DFT results

Within r²SCAN, monoclinic Sc2RhAu6 [C2/m] is found to have a mean interband ε″ (800–2500 nm) of 35. tetragonal Ta2SiH [I4/mcm] was studied in r²SCAN, where its mean interband ε″ (800–2500 nm) equals 27. rhombohedral Zr3O2 [R-3c] was studied in r²SCAN, where its mean interband ε″ (800–2500 nm) equals 31. Within r²SCAN, monoclinic Pd5Au2Zn2 [C2/m] is found to have a mean interband ε″ (800–2500 nm) of 39. Within r²SCAN, tetragonal V2MoIn [P4/mmm] is found to have a mean interband ε″ (800–2500 nm) of 32. tetragonal Pd5GeSi [P4/mmm] was studied in r²SCAN, where its mean interband ε″ (800–2500 nm) equals 50. orthorhombic Zr6CuZn5 [Immm] was studied in r²SCAN, where its mean interband ε″ (800–2500 nm) equals 30. tetragonal La2Ag3ZnSn4 [P-4m2] was studied in r²SCAN, where its mean interband ε″ (800–2500 nm) equals 26. Within r²SCAN, tetragonal YScAs [I4/mmm] is found to have a mean interband ε″ (800–2500 nm) of 15. Zr3Cu4Si4 [Immm] was studied in r²SCAN, where its mean interband ε″ (800–2500 nm) equals 23. Within r²SCAN, tetragonal Li2AgSn2 [I4_1/amd] is found to have a mean interband ε″ (800–2500 nm) of 25. tetragonal SrRhCuSi2 [I-4m2] was studied in r²SCAN, where its mean interband ε″ (800–2500 nm) equals 29.